Calculated properties

Task: estimate the PET-OMat-S (machine-learned potential) result for Hg2SiS4 (I-42m).
Answer: formation energy -0.36 eV/atom

Task: estimate the r2SCAN meta-GGA result for MgMoPd6 (P4/mmm).
Answer: cell length a 3.905 Å and unit-cell edge length c 7.866 Å

Q: What does HSEsol give for a (11-20)-oriented surface of SnGe3S2Se2 (R3m) (slab thickness = 5.9 Å)?
A: The theoretical bandgap is 0.82 eV.

Q: What does PET-OMat-S (machine-learned potential) give for Nb4Si4BiSb3 (I4mm)?
A: The polycrystalline shear wave velocity is 3.287 km/s and the Debye temperature from elastic constants is 406.7 K.

Task: estimate the PET-OMat-S (machine-learned potential) result for a Se_I center in AuSr4N2I (R-3m) (sublattice concentration 1/4).
Answer: substitution energy E_sub 0.63 eV

Q: What does HISS+SOC give for a (11-20)-oriented surface of Sn2SrAs2 (R-3m) (slab thickness = 8.4 Å)?
A: The theoretical bandgap is 0.65 eV.

Q: What does GGA-PBEsol give for Al2CuPt3 (P4/mmm)?
A: The electronic DOS in a window of about ±0.2 eV centered on the Fermi energy is 0.308 states/eV per atom, the modulus of rigidity (Hill average) is 74.99 GPa, the Hill Young's modulus EH is 201.0 GPa, the stiffness matrix element C11 is 326.4 GPa, the stiffness matrix element C12 is 132.7 GPa and the stiffness matrix element C13 is 178.1 GPa.

Q: What does MACE-MPA-0 (machine-learned potential) give for Mn substituting for Fe in LaFeCN (P4/nmm) (1 in 8)?
A: The substitution energy E_sub is 0.15 eV.

Task: estimate the r2SCAN meta-GGA result for MnMoV2 (P4/mmm).
Answer: cell length a 4.185 Å and unit-cell edge length c 2.975 Å

Q: What does HSE06 hybrid DFT give for a (010)-oriented surface of vanadium dioxide (VO2) (Cmcm) (slab thickness = 10.4 Å)?
A: The theoretical bandgap is 0.73 eV.
When bulk VO2 (monoclinic, P21/c) is measured, the band gap is 0.7 eV (low-temperature semiconducting phase).

Task: estimate the HSE06 hybrid DFT result for the (11-20) surface of Mg2Zn3S4Te (R3m) (7.9 Å film).
Answer: surface energy σ 0.29 J m-2

Q: What does HSE06 hybrid DFT give for a V_Sc⁰ center in ReSc6O12 (R-3) (38 atoms per supercell, pure elements as reference) (remark: doubtful: two programs disagree under PBEsol)?
A: The defect formation enthalpy ΔHf is 11.04 eV.